Computed values

Calculations on the (10-10) surface plane of TaIrRh [P6_3/mmc, no. 194] (7.6 Å slab) with PBEsol yield a vacuum work function of 3.97 eV.
With LDA, we obtain for the (11-20) surface plane of Ti2Si [P6_3/mmc, no. 194] (8.8 Å slab) (remark: doubtful) a vacuum work function of 4.49 eV.
Calculations on the (110) surface of Hf2CuGa [Fm-3m] (9.2 Å film) with mBEEF yield a vacuum work function of 4.27 eV.
With BEEF-vdW, we obtain for the (100) surface plane of Sr2Ca2Bi2S [I4/mmm, no. 139] (7.8 Å slab) a vacuum work function of 3.42 eV.
With r2SCAN, we obtain for the (110) surface plane of MnFe3PtNi3 [P4mm, no. 99] (5.5 Å slab) a vacuum work function of 4.64 eV.
With r2SCAN+rVV10, we obtain for the (101) surface plane of CaCoSb2 [P4/nmm, no. 129] (7.8 Å slab) a vacuum work function of 4.53 eV.
Calculations on the (001) surface plane of TaSn [P2_13, no. 198] (8.1 Å slab) with rMS-RPBEl yield a vacuum work function of 4.05 eV.
With HSE06, we obtain for the (10-10) surface plane of La2Fe3 [P-3m1, no. 164] (3.5 Å slab) a vacuum work function of 3.27 eV.
With PBEsol, we obtain for the (001) surface of YbVO3 [Pnma] (5.2 Å film) a vacuum work function of 3.37 eV.
With r2SCAN, we obtain for the (010) surface plane of Mg2Pt3Pd8 [P-1, no. 2] (5.9 Å slab) a vacuum work function of 4.43 eV.
With PBEsol, we obtain for the (110) surface plane of IrRhAl2 [Fm-3m, no. 225] (8.4 Å slab) a vacuum work function of 5.05 eV.
With optB86b-vdW, we obtain for the (100) surface plane of RbKPtTe2 [Imm2, no. 44] (10.0 Å slab) (remark: doubtful) a vacuum work function of 3.61 eV.